Calculated properties

Q: What does r2SCAN+rVV10 give for the reaction O-H* + Ru(C6H6)(chd) → O-Ru(C6H6)(chd·H)* (Ru(C6H6)(chd) = (benzene)(1,3-cyclohexadiene)ruthenium) at a full inhibitor layer of bis(dimethylamino)dimethylsilane (bound by SiMe2(NMe2)2 + H* → SiC4H12N* + C2H7N; 0.7 per nm²) on SiOCH model surface of methylated a-SiO2 (2.8 Si-CH3/nm², 1.4 OH/nm²) (surface cell area 1.45 nm²) (remark: not checked against measurements; a spectator ligand has slipped on or left its metal; one patch of a glass that a learned potential made; the slab may have a lower form)?
A: The transition-state level, with the zero of energy at the separated reactants is 1.50 eV, the ΔE‡ (from the adsorbed state) is 2.17 eV and the TS energy on the inhibited surface relative to that on the uninhibited surface, each at its best site is 1.31 eV.

Q: What does optB88-vdW//r2SCAN+rVV10 give for the reaction CCTBA → Co2(CO)6* + C6H10* (CCTBA = dicobalt hexacarbonyl tert-butylacetylene) on clean ruthenium (0001) surface (surface cell area 1.01 nm²) (remark: r2SCAN+rVV10 missed its lab check on barriers; a higher saddle may lie on the way; crowded by its periodic images; the saddle covers only part of the step; the saddle may be that of another motion)?
A: The transition-state level, with the zero of energy at the separated reactants is -5.27 eV.

Task: estimate the rev-vdW-DF2//r2SCAN+rVV10 result for the reaction Mo(NMe2)4 → Mo(NMe2)3* + NMe2* (Mo(NMe2)4 = tetrakis(dimethylamido)molybdenum) at a full inhibitor layer of acetic acid (bound by AcOH → C2H3O2* + ½ H2; 7.4 per nm²), less one molecule per cell, on bare W(110) (1.48 nm² cell) (remark: not checked against measurements; from a constrained structure, not a true saddle; the inhibitors move aside, over an unknown barrier).
Answer: transition-state level, with the zero of energy at the separated reactants 4.03 eV, ΔE‡ (from the adsorbed state) 4.41 eV and TS energy on the inhibited surface relative to that on the uninhibited surface, each at its best site 8.26 eV

Q: What does optB88-vdW//r2SCAN+rVV10 give for the reaction [CH3S]* + Hf(NMe2)4 → NMe2* + [CH3S]Hf(NMe2)3 (Hf(NMe2)4 = tetrakis(dimethylamido)hafnium) at a full inhibitor layer of methanethiol (bound by MeSH + OH* → CH3S* + H2O; 3.3 per nm²), less one molecule per cell, on non-crystalline HfO2 with 6.7 surface OH groups per square nanometer (surface cell area 1.19 nm²) (remark: not checked against measurements; from a constrained structure, not a true saddle; one patch of a glass that a learned potential made; the products lie above the transition state)?
A: The transition-state level, with the zero of energy at the separated reactants is -0.81 eV.

Task: estimate the optB88-vdW//r2SCAN+rVV10 result for the reaction [C5H7O2]* + MoCl5 → Cl* + [C5H7O2]MoCl4* at a full inhibitor layer of acetylacetone (enol) (bound by Hacac → C5H7O2* + ½ H2; 3.4 per nm²) on bare TiN(100) surface (surface cell area 1.78 nm²) (remark: not checked against measurements; from a constrained structure, not a true saddle).
Answer: transition-state level, with the zero of energy at the separated reactants 0.23 eV

Q: What does r2SCAN+rVV10 give for the reaction OH* + PhPO3H2 → C6H6O3P* + H2O (PhPO3H2 = phenylphosphonic acid) on non-crystalline Al2O3 with 7.2 surface OH groups per square nanometer (surface cell area 1.11 nm²) (remark: this method missed its lab check on barriers; one patch of a glass that a learned potential made; the slab has a lower form)?
A: The transition-state level, with the zero of energy at the separated reactants is -2.10 eV.

Q: What does r2SCAN+rVV10 give for the reaction [C5H4N]* + Mo(PhEt)2 → [C5H4N]Mo(PhEt)* + PhEt (Mo(PhEt)2 = bis(ethylbenzene)molybdenum) at a full inhibitor layer of pyridine (bound by pyridine → C5H4N* + ½ H2; 4.6 per nm²) on clean molybdenum (110) surface (surface cell area 1.54 nm²) (remark: not checked against measurements; a structure isn't fully relaxed; from a constrained structure, not a true saddle)?
A: The transition-state level, with the zero of energy at the separated reactants is 2.29 eV and the ΔE‡ (from the adsorbed state) is 3.09 eV.

Q: What does optB88-vdW//r2SCAN+rVV10 give for the reaction N-H* + WCl5 → N-WCl4* + HCl at a full inhibitor layer of acetic acid (bound by AcOH + NH2* → C2H3O2* + NH3; 4.3 per nm²) on a-Si3N4 with an areal density of 4.3 per nm² for NH2 and 4.3 per nm² for NH (surface cell area 1.16 nm²) (remark: not checked against measurements; its edge-sharing tetrahedra may be unusually reactive; one patch of a glass that a learned potential made; the slab has a lower form)?
A: The transition-state level, with the zero of energy at the separated reactants is 0.64 eV, the ΔE‡ (from the adsorbed state) is 1.71 eV, the TS energy on the inhibited surface relative to that on the uninhibited surface, each at its best site is 2.13 eV, the final-state energy with products adsorbed, relative to reactants at infinite separation is -0.83 eV and the reaction energy from the separated reactants to the separated products is -0.24 eV.